DFT results

HSE06 predicts that PbZnO2 (Pnma) (at 8 GPa) has an atomic volume of 13.8 Å³ per atom.

PET-OMAD-S (machine-learned potential) predicts that V2Ru3Zn (P4/mmm) has an atomic volume of 13.1 Å³ per atom.

PET-OMat-S (machine-learned potential) gives HfTiGe (Ima2) an atomic volume of 18.0 Å³ per atom.

MS2 gives MgTaIrZn (F-43m) an atomic volume of 15.3 Å³ per atom.

MACE-MPA-0 (machine-learned potential) gives InAl4SbAs4 (Imm2) an atomic volume of 25.7 Å³ per atom.

HSE06 gives Nb2CSi (Imm2) an atomic volume of 13.0 Å³ per atom.

r2SCAN predicts that BaNiF6 (R-3m) has an atomic volume of 13.5 Å³ per atom.

LDA gives Si2Ge3C (Imm2) an atomic volume of 17.2 Å³ per atom.